DFT results

crystal  space group  case  theory  electronic DOS in a window of about ±0.2 eV centered on the Fermi energy [states/eV per atom]
Ca2Pt2GaSn3  Cm  under 1.5 GPa  optB88-vdW  0.337